Computed values

crystal & symmetry & theory & volume per atom [Å^3/atom] \\
\hline
MgAgSn & R$\bar{3}$m & DFT-r2SCAN & 23 \\
DyNiB4 & Imma & DFT-PBE & 10 \\